Computed values

With PBE0-D3(BJ)//ωB97X-D3(BJ), we obtain for gaseous ReF4 (name: rhenium tetrafluoride) (remark: not checked against measurements; a ground state's spin is unsure) an AEA of 2.89 eV and a negative-ion vertical detachment energy of 3.05 eV.
Calculations on gaseous Hf(NMe2)3(OiPr) (name: tris(dimethylamido)(isopropoxo)hafnium) with ωB97M-V//ωB97X-D3(BJ) (remark: not checked against measurements; the ion is at best metastable) yield an AEA of -0.68 eV and a negative-ion vertical detachment energy of 0.41 eV.
With ωB97M-V//ωB97X-D3(BJ), we obtain for gaseous GeH2(NEtMe) (name: (ethylmethylamido)dihydridogermanium) (remark: not checked against measurements) an AEA of 1.56 eV.
Calculations on gaseous MoCl2(NCMe) (name: (acetonitrile)dichloromolybdenum) with CCSD(T)//ωB97X-D3(BJ) (remark: not checked against measurements; a ground state's spin is unsure) yield an AEA of 1.76 eV and a negative-ion vertical detachment energy of 2.41 eV.
With B2GP-PLYP-D3(BJ)//ωB97X-D3(BJ), we obtain for gaseous Si(nPr)Cl3 (name: trichloro(propyl)silane) an AEA of 0.25 eV.
Calculations on gaseous S(O)H (name: hydridooxosulfur) with r²SCAN-D4//ωB97X-D3(BJ) (remark: this method's mean absolute error is over its lab check's limit) yield an AEA of 1.09 eV.
With ωB97M-V//ωB97X-D3(BJ), we obtain for gaseous SiHBr2I (name: dibromoiodosilane) (remark: not checked against measurements) an AEA of 1.16 eV and a negative-ion vertical detachment energy of 2.69 eV.
With PBE0-D3(BJ)//ωB97X-D3(BJ), we obtain for gaseous MoCpH(CO) (name: carbonyl(cyclopentadienyl)hydridomolybdenum) (remark: not checked against measurements; a ground state's spin is unsure) an AEA of 1.35 eV and a negative-ion vertical detachment energy of 1.68 eV.
With ωB97M-V//ωB97X-D3(BJ), we obtain for gaseous BCl2(NEtMe) (name: dichloro(ethylmethylamino)borane) (remark: not checked against measurements; the ion is at best metastable; a dipole-bound anion wouldn't show in this basis) an AEA of -0.75 eV.
With PBE0-D3(BJ)//ωB97X-D3(BJ), we obtain for gaseous WSCl (name: chlorosulfidotungsten) (remark: not checked against measurements; a ground state's spin is unsure) an AEA of 1.87 eV and a negative-ion vertical detachment energy of 1.95 eV.
Calculations on gaseous AlCpMe2 (name: (cyclopentadienyl)dimethylaluminium) with PBE0-D3(BJ)//ωB97X-D3(BJ) (remark: not checked against measurements; the ion is at best metastable) yield an adiabatic electron affinity (AEA) for forming the rearranged anion of 0.05 eV and an anion VDE (rearranged anion structure) of 1.14 eV.
Calculations on gaseous Ta(NtBu)(NH2)3 (name: triamido(tert-butylimido)tantalum) with ωB97M-V//ωB97X-D3(BJ) (remark: not checked against measurements; the ion is at best metastable) yield an AEA of -0.34 eV and a negative-ion vertical detachment energy of 0.64 eV.
With B2GP-PLYP-D3(BJ)//ωB97X-D3(BJ), we obtain for gaseous Mo(EtCp)(CO) (name: carbonyl(ethylcyclopentadienyl)molybdenum) (remark: not checked against measurements; spin-contaminated; a ground state's spin is unsure; an electronic state is unsure) an AEA of 0.66 eV.
With ωB97M-V//ωB97X-D3(BJ), we obtain for gaseous Fe(C2H4)(CO)2 (name: dicarbonyl(ethylene)iron) (remark: not checked against measurements; spin-contaminated) an AEA of 1.30 eV.
Calculations on gaseous LiH (name: lithium hydride) with ωB97M-V//ωB97X-D3(BJ) (remark: more diffuse functions might bind the anion more) yield an AEA of 0.13 eV.
Calculations on gaseous SiF(OH) (name: fluoro(hydroxo)silicon) with CCSD(T)//ωB97X-D3(BJ) (remark: not checked against measurements; more diffuse functions might bind the anion more; the ion is at best metastable) yield an AEA of -0.09 eV and a negative-ion vertical detachment energy of 0.16 eV.